1. cubic ordered Ba₀.₅Sr₀.₅Zr₀.₅Ti₀.₅O₃ (No. 216): LAK calculated band gap 2.94 eV
2. monoclinic PdNiCo₈Fe₃ (No. 8): GGA-PBEsol calculated band gap 0.00 eV
3. tetragonal CoCr₂B₂ (No. 127), (101) surface plane, 5.2 Å thick layer: HSE calculated band gap 0.00 eV
4. Ni2SnTe2 (P63/mmc): rev-vdW-DF2 calculated band gap 0.00 eV